Computed values

## α-cristobalite SiO2(101) slab with single (Q3) silanols at a coverage of 4.9 nm⁻², O atom (in C4H10AlO3; bonded to O and Al; accepting an H bond from O) of the adsorbed product of the step O-AlEt2* + O3 → O-AlEt(OOOEt)* (earlier: AlEt3 monomer binds at O-H and loses Et as C2H6), adsorption density 0.61 nm⁻²
PBEsol ΔSCF on r2SCAN+rVV10 geometries results
remark: its lab check passed, but had no case like this; the product may have lower forms
core-level O 1s binding energy (from the vacuum level of the adsorbate-free surface, calibrated to one measured line): 537.63 eV
core-level O 1s binding-energy shift (relative to the substrate's own line): -0.31 eV

## hydroxyl-terminated α-Al2O3(0001) at a bridging OH coverage of 15.3 nm⁻², surface O atom (bonded to 2 Al, and to Al of the adsorbate; accepting an H bond from O; 0.1 Å above the adsorbate-free surface's top heavy atom) beside the adsorbed product of the step O-H* + AlH3(NEtMe2) → O-AlH2(NEtMe2)* + H2, adsorption density 0.73 nm⁻²
PBEsol ΔSCF on r2SCAN+rVV10 geometries results
remark: its lab check passed, but had no case like this; the product may have lower forms
core-level O 1s binding energy (from the vacuum level of the adsorbate-free surface, calibrated to one measured line): 534.11 eV
core-level O 1s binding-energy shift (relative to the substrate's own line): -0.24 eV